Relaxed structures from a DFT study of the Zr vacancy at the prismatic ⟨a⟩ edge dislocation in Zr (P63/mmc)

They can include metastable forms and reference structures, such as a clean host or a free molecule. Learned potentials proposed many of the starting structures, and made any amorphous part.

The defect in the dipole's cell (Zr647), relaxed in PBEsol with the first 422 atoms held:
647
Lattice="42.8226 0 0 1.4974 33.2304 0 0 0 10.2462" pbc="T T T"
Zr 25.672 1.623 0.001
Zr 35.514 1.585 0.002
Zr 22.397 1.718 0.001
Zr 38.797 1.658 0.001
Zr 19.105 1.843 0.001
Zr 42.098 1.768 0.001
Zr 2.595 1.905 0.001
Zr 5.899 1.98 0.001
Zr 9.207 1.999 0
Zr 12.515 1.992 0
Zr 15.815 1.95 0.001
Zr 27.325 4.314 0.002
Zr 30.59 4.271 0.002
Zr 33.858 4.281 0.002
Zr 37.131 4.336 0.002
Zr 24.057 4.397 0.002
Zr 40.414 4.427 0.001
Zr 20.778 4.509 0.001
Zr 0.894 4.551 0.001
Zr 17.471 4.646 0.001
Zr 4.231 4.682 0.001
Zr 7.544 4.727 0
Zr 10.853 4.735 0
Zr 14.162 4.714 0.001
Zr 28.981 7.032 0.002
Zr 32.212 7.011 0.002
Zr 35.45 7.041 0.002
Zr 25.745 7.098 0.002
Zr 38.702 7.116 0.001
Zr 22.488 7.199 0.002
Zr 41.988 7.227 0.001
Zr 19.185 7.325 0.002
Zr 2.51 7.369 0
Zr 5.886 7.537 -0.001
Zr 15.815 7.493 0.002
Zr 9.193 7.571 0
Zr 12.492 7.559 0
Zr 27.467 9.833 0.002
Zr 30.615 9.784 0.002
Zr 33.768 9.786 0.002
Zr 36.917 9.84 0.002
Zr 24.33 9.92 0.002
Zr 40.05 9.937 0.001
Zr 21.213 10.041 0.002
Zr 43.151 10.082 0
Zr 18.153 10.219 0.001
Zr 3.355 10.304 0
Zr 6.324 10.525 0
Zr 15.158 10.459 0
Zr 9.267 10.57 -0.001
Zr 12.204 10.558 0.001
Zr 22.896 12.801 0.002
Zr 41.447 12.831 0.001
Zr 1.659 13.036 0
Zr 19.847 12.976 0.001
Zr 4.687 13.236 0
Zr 16.818 13.181 0.001
Zr 7.727 13.33 0
Zr 10.751 13.344 0
Zr 13.777 13.309 0.001
Zr 21.46 15.733 0.001
Zr 18.414 15.911 0.001
Zr 3.085 15.954 0
Zr 15.351 16.044 0
Zr 6.154 16.076 0
Zr 9.221 16.135 0
Zr 12.281 16.124 0
Zr 19.999 18.65 0.001
Zr 4.565 18.797 0
Zr 16.923 18.771 0
Zr 7.654 18.88 0
Zr 10.747 18.906 0
Zr 13.839 18.861 0
Zr 2.952 21.513 0.001
Zr 18.519 21.497 0
Zr 6.061 21.604 0
Zr 12.302 21.647 0
Zr 15.416 21.59 0
Zr 9.18 21.653 0
Zr 20.145 24.205 0
Zr 4.434 24.31 0.001
Zr 17.028 24.303 0
Zr 7.579 24.374 0
Zr 10.735 24.395 0
Zr 13.888 24.37 0
Zr 2.624 26.989 0.001
Zr 18.805 26.991 0
Zr 5.873 27.066 0.001
Zr 9.109 27.109 0
Zr 12.341 27.111 0
Zr 15.57 27.069 0
Zr 20.538 29.638 0
Zr 43.692 29.613 0.001
Zr 4.163 29.723 0.001
Zr 17.263 29.738 0
Zr 7.441 29.791 0
Zr 10.717 29.817 0
Zr 13.992 29.8 0
Zr 41.984 32.232 0.001
Zr 22.217 32.285 0.001
Zr 2.478 32.367 0.001
Zr 18.929 32.405 0.001
Zr 5.774 32.464 0.001
Zr 9.064 32.509 0
Zr 12.359 32.514 0
Zr 15.648 32.483 0.001
Zr 24.01 0.812 2.562
Zr 37.167 0.782 2.563
Zr 20.722 0.927 2.562
Zr 40.465 0.885 2.563
Zr 0.959 1.019 2.562
Zr 17.437 1.04 2.562
Zr 4.252 1.104 2.562
Zr 7.548 1.144 2.562
Zr 10.858 1.146 2.562
Zr 14.158 1.115 2.562
Zr 28.945 3.427 2.563
Zr 32.221 3.416 2.563
Zr 35.497 3.45 2.563
Zr 25.674 3.481 2.563
Zr 38.778 3.525 2.563
Zr 22.4 3.577 2.563
Zr 42.074 3.641 2.563
Zr 19.111 3.702 2.562
Zr 2.565 3.772 2.562
Zr 5.868 3.815 2.562
Zr 9.192 3.811 2.562
Zr 12.52 3.81 2.562
Zr 15.829 3.793 2.562
Zr 30.59 6.118 2.563
Zr 33.822 6.127 2.563
Zr 24.126 6.227 2.563
Zr 27.36 6.154 2.563
Zr 37.06 6.177 2.563
Zr 20.871 6.325 2.563
Zr 40.314 6.259 2.563
Zr 0.78 6.364 2.562
Zr 4.149 6.444 2.561
Zr 7.514 6.436 2.561
Zr 10.855 6.436 2.562
Zr 14.204 6.439 2.563
Zr 17.565 6.43 2.563
Zr 32.183 8.837 2.564
Zr 25.886 8.916 2.563
Zr 29.029 8.854 2.564
Zr 35.339 8.866 2.564
Zr 38.481 8.937 2.563
Zr 22.765 9.011 2.563
Zr 41.598 9.038 2.562
Zr 19.672 9.122 2.563
Zr 1.852 9.156 2.561
Zr 7.788 9.242 2.561
Zr 10.742 9.245 2.56
Zr 13.693 9.245 2.559
Zr 4.849 9.253 2.56
Zr 16.643 9.253 2.563
Zr 24.39 11.719 2.563
Zr 39.957 11.738 2.563
Zr 21.299 11.835 2.563
Zr 43.042 11.869 2.562
Zr 3.256 12.031 2.561
Zr 18.245 11.991 2.562
Zr 6.252 12.135 2.561
Zr 9.245 12.12 2.561
Zr 12.247 12.128 2.562
Zr 15.234 12.129 2.562
Zr 22.905 14.56 2.562
Zr 19.847 14.716 2.562
Zr 1.649 14.751 2.562
Zr 4.686 14.91 2.562
Zr 16.806 14.877 2.562
Zr 7.721 14.977 2.562
Zr 10.741 14.984 2.562
Zr 13.764 14.97 2.562
Zr 18.396 17.64 2.562
Zr 3.083 17.668 2.562
Zr 6.146 17.778 2.561
Zr 9.209 17.829 2.561
Zr 12.265 17.821 2.561
Zr 15.333 17.754 2.562
Zr 20.008 20.408 2.561
Zr 16.929 20.532 2.562
Zr 4.534 20.555 2.562
Zr 7.631 20.631 2.562
Zr 13.832 20.615 2.561
Zr 10.731 20.654 2.562
Zr 2.863 23.314 2.562
Zr 18.584 23.295 2.561
Zr 6 23.404 2.562
Zr 12.303 23.443 2.561
Zr 15.45 23.387 2.561
Zr 9.15 23.45 2.561
Zr 20.449 26.014 2.561
Zr 4.234 26.131 2.562
Zr 17.187 26.119 2.561
Zr 7.483 26.199 2.562
Zr 10.718 26.221 2.562
Zr 13.95 26.192 2.561
Zr 2.528 28.824 2.562
Zr 18.88 28.819 2.561
Zr 5.808 28.908 2.562
Zr 15.611 28.906 2.561
Zr 9.079 28.956 2.562
Zr 12.346 28.957 2.561
Zr 20.542 31.496 2.562
Zr 43.67 31.486 2.562
Zr 4.143 31.59 2.562
Zr 17.265 31.596 2.562
Zr 7.425 31.656 2.562
Zr 10.708 31.683 2.562
Zr 13.991 31.662 2.562
Zr 25.672 1.623 5.125
Zr 35.515 1.585 5.125
Zr 22.397 1.718 5.124
Zr 38.797 1.658 5.125
Zr 19.105 1.843 5.124
Zr 42.098 1.768 5.124
Zr 2.595 1.905 5.124
Zr 5.899 1.98 5.124
Zr 9.207 1.999 5.123
Zr 12.515 1.992 5.123
Zr 15.815 1.95 5.124
Zr 27.325 4.314 5.125
Zr 30.59 4.271 5.125
Zr 33.857 4.28 5.125
Zr 37.131 4.336 5.125
Zr 24.057 4.397 5.125
Zr 40.414 4.427 5.124
Zr 20.778 4.509 5.124
Zr 0.894 4.551 5.124
Zr 17.471 4.646 5.124
Zr 4.231 4.682 5.124
Zr 7.544 4.728 5.123
Zr 10.853 4.735 5.123
Zr 14.162 4.714 5.124
Zr 28.981 7.032 5.125
Zr 32.212 7.011 5.125
Zr 35.45 7.041 5.125
Zr 25.745 7.098 5.125
Zr 38.702 7.116 5.125
Zr 22.489 7.199 5.125
Zr 41.988 7.227 5.124
Zr 19.185 7.325 5.125
Zr 2.51 7.369 5.123
Zr 5.886 7.537 5.122
Zr 15.815 7.493 5.125
Zr 9.193 7.571 5.123
Zr 12.492 7.559 5.123
Zr 27.467 9.833 5.125
Zr 30.615 9.784 5.125
Zr 33.768 9.786 5.125
Zr 36.917 9.84 5.125
Zr 24.33 9.92 5.125
Zr 40.05 9.937 5.124
Zr 21.213 10.041 5.125
Zr 43.151 10.082 5.123
Zr 18.153 10.219 5.124
Zr 3.355 10.304 5.123
Zr 6.324 10.525 5.123
Zr 15.158 10.459 5.123
Zr 9.267 10.57 5.123
Zr 12.204 10.558 5.124
Zr 22.896 12.801 5.125
Zr 41.447 12.831 5.124
Zr 1.659 13.036 5.123
Zr 19.847 12.975 5.125
Zr 4.687 13.236 5.123
Zr 16.818 13.181 5.124
Zr 7.727 13.33 5.123
Zr 10.75 13.344 5.123
Zr 13.776 13.309 5.124
Zr 21.46 15.733 5.124
Zr 18.414 15.911 5.124
Zr 3.085 15.954 5.123
Zr 15.351 16.044 5.124
Zr 6.154 16.076 5.123
Zr 9.221 16.135 5.123
Zr 12.281 16.124 5.123
Zr 19.999 18.65 5.124
Zr 4.565 18.797 5.123
Zr 16.923 18.771 5.124
Zr 7.654 18.88 5.123
Zr 10.747 18.906 5.123
Zr 13.839 18.861 5.123
Zr 2.952 21.513 5.124
Zr 18.519 21.497 5.123
Zr 6.061 21.604 5.123
Zr 12.302 21.647 5.123
Zr 15.416 21.59 5.123
Zr 9.18 21.653 5.123
Zr 20.145 24.205 5.123
Zr 4.434 24.31 5.124
Zr 17.028 24.303 5.123
Zr 7.579 24.374 5.123
Zr 10.735 24.395 5.123
Zr 13.888 24.37 5.123
Zr 2.624 26.989 5.124
Zr 18.805 26.991 5.123
Zr 5.873 27.066 5.124
Zr 9.109 27.109 5.123
Zr 12.341 27.111 5.123
Zr 15.57 27.069 5.123
Zr 20.538 29.638 5.123
Zr 43.693 29.613 5.124
Zr 4.163 29.723 5.124
Zr 17.263 29.738 5.123
Zr 7.441 29.791 5.123
Zr 10.717 29.817 5.123
Zr 13.992 29.8 5.123
Zr 41.984 32.232 5.124
Zr 22.217 32.285 5.124
Zr 2.478 32.367 5.124
Zr 18.929 32.405 5.124
Zr 5.774 32.464 5.124
Zr 9.064 32.509 5.124
Zr 12.359 32.514 5.123
Zr 15.648 32.483 5.124
Zr 24.01 0.812 7.685
Zr 37.167 0.782 7.686
Zr 20.722 0.927 7.685
Zr 40.465 0.885 7.686
Zr 0.959 1.019 7.685
Zr 17.437 1.04 7.685
Zr 4.252 1.104 7.685
Zr 7.547 1.144 7.685
Zr 10.857 1.146 7.685
Zr 14.158 1.115 7.685
Zr 28.945 3.427 7.686
Zr 32.221 3.416 7.686
Zr 35.497 3.45 7.686
Zr 25.674 3.481 7.686
Zr 38.778 3.526 7.686
Zr 22.4 3.577 7.686
Zr 42.074 3.641 7.686
Zr 19.111 3.702 7.685
Zr 2.565 3.772 7.686
Zr 5.868 3.815 7.685
Zr 9.192 3.811 7.685
Zr 12.52 3.81 7.685
Zr 15.829 3.793 7.685
Zr 30.59 6.118 7.686
Zr 33.822 6.127 7.686
Zr 24.126 6.227 7.686
Zr 27.36 6.154 7.686
Zr 37.06 6.177 7.686
Zr 20.871 6.325 7.686
Zr 40.314 6.259 7.686
Zr 0.78 6.364 7.685
Zr 4.149 6.444 7.684
Zr 7.513 6.436 7.684
Zr 10.855 6.436 7.685
Zr 14.203 6.439 7.686
Zr 17.565 6.43 7.686
Zr 32.183 8.837 7.687
Zr 25.886 8.916 7.686
Zr 29.029 8.854 7.687
Zr 35.339 8.866 7.687
Zr 38.481 8.937 7.686
Zr 22.765 9.011 7.686
Zr 41.598 9.038 7.685
Zr 19.672 9.122 7.686
Zr 1.852 9.156 7.684
Zr 7.788 9.242 7.684
Zr 10.742 9.245 7.683
Zr 13.693 9.245 7.682
Zr 4.849 9.253 7.683
Zr 16.643 9.253 7.686
Zr 24.39 11.719 7.686
Zr 39.957 11.738 7.686
Zr 21.299 11.835 7.686
Zr 43.042 11.869 7.685
Zr 3.256 12.031 7.684
Zr 18.245 11.991 7.685
Zr 6.252 12.135 7.684
Zr 9.245 12.12 7.684
Zr 12.247 12.129 7.685
Zr 15.234 12.129 7.685
Zr 22.905 14.56 7.686
Zr 19.847 14.716 7.685
Zr 1.649 14.751 7.685
Zr 4.686 14.91 7.685
Zr 16.806 14.877 7.685
Zr 7.721 14.977 7.685
Zr 10.741 14.984 7.685
Zr 13.764 14.969 7.685
Zr 18.396 17.64 7.685
Zr 3.083 17.668 7.685
Zr 6.146 17.778 7.684
Zr 9.209 17.829 7.684
Zr 12.265 17.821 7.684
Zr 15.333 17.754 7.685
Zr 20.008 20.408 7.684
Zr 16.929 20.532 7.684
Zr 4.534 20.555 7.685
Zr 7.631 20.631 7.685
Zr 13.832 20.615 7.684
Zr 10.731 20.654 7.685
Zr 2.863 23.314 7.685
Zr 18.584 23.295 7.684
Zr 6 23.404 7.685
Zr 12.303 23.443 7.684
Zr 15.45 23.387 7.684
Zr 9.15 23.45 7.684
Zr 20.449 26.014 7.684
Zr 4.234 26.131 7.685
Zr 17.187 26.119 7.684
Zr 7.483 26.199 7.685
Zr 10.719 26.221 7.684
Zr 13.95 26.192 7.684
Zr 2.528 28.824 7.685
Zr 18.88 28.819 7.685
Zr 5.808 28.908 7.685
Zr 15.611 28.906 7.684
Zr 9.079 28.956 7.684
Zr 12.346 28.957 7.685
Zr 20.542 31.496 7.685
Zr 43.67 31.486 7.686
Zr 4.143 31.59 7.685
Zr 17.265 31.596 7.685
Zr 7.425 31.656 7.685
Zr 10.708 31.683 7.685
Zr 13.991 31.662 7.685
Zr 32.234 1.547 0
Zr 28.946 1.561 0
Zr 32.177 12.57 0
Zr 35.278 12.609 -0.001
Zr 25.979 12.691 0.001
Zr 38.372 12.7 0.001
Zr 24.508 15.578 0.005
Zr 39.812 15.597 0.004
Zr 42.86 15.775 0.004
Zr 26.101 18.339 0.025
Zr 29.155 18.252 0.007
Zr 35.145 18.252 0.005
Zr 38.196 18.345 0.024
Zr 41.244 18.511 -0.001
Zr 27.68 21.085 0.038
Zr 36.598 21.091 0.046
Zr 21.605 21.376 0.002
Zr 42.673 21.389 0.001
Zr 23.285 24.092 0.021
Zr 40.966 24.096 0.027
Zr 1.28 24.207 0.001
Zr 28.77 26.778 0.022
Zr 32.099 26.819 0.024
Zr 35.43 26.778 0.022
Zr 22.072 26.879 0.015
Zr 42.164 26.871 0.016
Zr 27.105 29.414 0.011
Zr 37.093 29.398 0.011
Zr 23.829 29.496 0
Zr 40.381 29.465 0.001
Zr 28.778 32.108 0.002
Zr 35.405 32.088 0.002
Zr 38.69 32.135 0.003
Zr 25.502 32.172 0.003
Zr 26.341 23.923 0.099
Zr 37.914 23.926 0.106
Zr 30.643 21.221 0.159
Zr 33.634 21.222 0.163
Zr 27.293 0.739 2.563
Zr 30.582 0.717 2.563
Zr 33.875 0.725 2.563
Zr 27.491 11.628 2.563
Zr 30.606 11.573 2.563
Zr 33.734 11.577 2.563
Zr 36.853 11.64 2.563
Zr 29.065 14.348 2.563
Zr 32.158 14.302 2.563
Zr 25.984 14.45 2.563
Zr 35.252 14.351 2.563
Zr 38.336 14.46 2.563
Zr 41.412 14.593 2.563
Zr 30.627 17.052 2.563
Zr 33.667 17.053 2.562
Zr 27.562 17.175 2.562
Zr 36.732 17.176 2.562
Zr 24.492 17.328 2.562
Zr 39.803 17.342 2.563
Zr 21.448 17.489 2.562
Zr 42.851 17.523 2.562
Zr 32.139 19.764 2.562
Zr 29.139 19.887 2.562
Zr 35.138 19.881 2.563
Zr 26.125 20.118 2.562
Zr 38.151 20.115 2.563
Zr 23.093 20.251 2.561
Zr 41.178 20.272 2.563
Zr 1.433 20.442 2.562
Zr 32.128 22.708 2.562
Zr 28.352 22.778 2.562
Zr 35.867 22.782 2.562
Zr 24.91 22.942 2.561
Zr 39.332 22.942 2.563
Zr 21.749 23.171 2.561
Zr 42.501 23.181 2.563
Zr 30.492 25.549 2.562
Zr 33.728 25.553 2.562
Zr 27.158 25.744 2.562
Zr 37.053 25.749 2.563
Zr 23.811 25.877 2.561
Zr 40.403 25.887 2.563
Zr 43.78 26.018 2.562
Zr 28.83 28.495 2.563
Zr 32.092 28.476 2.563
Zr 35.356 28.497 2.563
Zr 25.48 28.556 2.562
Zr 38.714 28.552 2.563
Zr 22.162 28.71 2.561
Zr 42.054 28.71 2.562
Zr 30.438 31.233 2.563
Zr 33.728 31.231 2.563
Zr 37.032 31.25 2.563
Zr 27.142 31.262 2.562
Zr 40.343 31.341 2.562
Zr 23.843 31.363 2.562
Zr 30.643 21.22 4.965
Zr 33.633 21.223 4.962
Zr 26.341 23.923 5.024
Zr 37.914 23.927 5.022
Zr 32.234 1.546 5.127
Zr 28.946 1.561 5.126
Zr 29.075 12.607 5.127
Zr 32.177 12.57 5.125
Zr 35.278 12.609 5.127
Zr 25.979 12.691 5.125
Zr 38.372 12.7 5.125
Zr 30.64 15.4 5.132
Zr 33.686 15.399 5.131
Zr 27.576 15.474 5.127
Zr 36.749 15.476 5.127
Zr 24.508 15.578 5.12
Zr 39.813 15.597 5.122
Zr 42.86 15.775 5.12
Zr 32.151 18.244 5.144
Zr 26.101 18.338 5.1
Zr 29.155 18.251 5.118
Zr 35.145 18.251 5.12
Zr 38.196 18.345 5.101
Zr 23.055 18.49 5.127
Zr 41.244 18.512 5.125
Zr 1.485 18.679 5.128
Zr 27.68 21.085 5.087
Zr 36.598 21.092 5.079
Zr 21.605 21.375 5.121
Zr 42.673 21.389 5.125
Zr 23.285 24.092 5.102
Zr 40.967 24.096 5.1
Zr 1.28 24.207 5.124
Zr 38.816 26.744 5.135
Zr 25.394 26.751 5.132
Zr 28.77 26.777 5.102
Zr 32.1 26.819 5.1
Zr 35.43 26.778 5.103
Zr 22.071 26.879 5.108
Zr 42.164 26.872 5.11
Zr 27.105 29.414 5.114
Zr 30.417 29.427 5.133
Zr 33.769 29.424 5.134
Zr 37.093 29.398 5.115
Zr 23.828 29.496 5.124
Zr 40.381 29.465 5.124
Zr 28.778 32.108 5.124
Zr 32.088 32.083 5.129
Zr 35.405 32.088 5.124
Zr 38.69 32.135 5.122
Zr 25.502 32.172 5.122
Zr 24.656 21.218 5.156
Zr 39.619 21.226 5.158
Zr 29.194 24.01 5.291
Zr 35.066 24.013 5.293
Zr 32.13 24.061 5.251
Zr 27.28 0.742 7.686
Zr 30.582 0.721 7.686
Zr 33.889 0.727 7.686
Zr 27.492 11.629 7.686
Zr 30.608 11.576 7.686
Zr 33.733 11.58 7.686
Zr 36.852 11.642 7.686
Zr 32.158 14.309 7.686
Zr 29.06 14.359 7.686
Zr 35.256 14.362 7.686
Zr 25.979 14.453 7.686
Zr 38.342 14.463 7.686
Zr 41.416 14.588 7.686
Zr 30.615 17.112 7.686
Zr 33.677 17.111 7.685
Zr 27.557 17.195 7.686
Zr 36.737 17.197 7.686
Zr 24.5 17.3 7.685
Zr 39.797 17.318 7.686
Zr 21.445 17.473 7.685
Zr 42.852 17.503 7.685
Zr 29.168 19.901 7.686
Zr 32.137 19.939 7.685
Zr 35.109 19.904 7.686
Zr 26.108 20.003 7.685
Zr 38.164 20.009 7.686
Zr 23.054 20.241 7.684
Zr 41.221 20.257 7.686
Zr 1.446 20.45 7.686
Zr 27.693 22.667 7.686
Zr 30.656 22.672 7.685
Zr 33.609 22.67 7.685
Zr 36.571 22.657 7.685
Zr 24.797 23.052 7.684
Zr 39.457 23.06 7.686
Zr 21.729 23.171 7.684
Zr 42.521 23.194 7.686
Zr 27.161 25.655 7.685
Zr 37.05 25.654 7.686
Zr 30.453 25.753 7.685
Zr 33.754 25.753 7.686
Zr 23.707 25.9 7.684
Zr 40.519 25.909 7.685
Zr 43.798 26.033 7.685
Zr 28.74 28.515 7.686
Zr 32.091 28.541 7.686
Zr 35.449 28.513 7.686
Zr 38.733 28.55 7.686
Zr 25.465 28.555 7.685
Zr 22.15 28.701 7.685
Zr 42.065 28.704 7.686
Zr 27.115 31.264 7.686
Zr 30.413 31.255 7.686
Zr 33.755 31.253 7.686
Zr 37.06 31.251 7.686
Zr 40.351 31.344 7.685
Zr 23.835 31.366 7.685
Zr 29.195 24.011 10.082
Zr 35.067 24.012 10.076
Zr 32.132 24.061 10.121
Zr 29.075 12.607 10.245
Zr 30.64 15.4 10.24
Zr 33.686 15.4 10.24
Zr 27.575 15.474 10.245
Zr 36.748 15.476 10.245
Zr 32.15 18.245 10.226
Zr 23.055 18.491 10.244
Zr 1.485 18.679 10.243
Zr 24.656 21.218 10.213
Zr 39.619 21.226 10.214
Zr 38.817 26.744 10.237
Zr 25.394 26.752 10.238
Zr 30.417 29.428 10.239
Zr 33.769 29.424 10.238
Zr 32.088 32.083 10.242
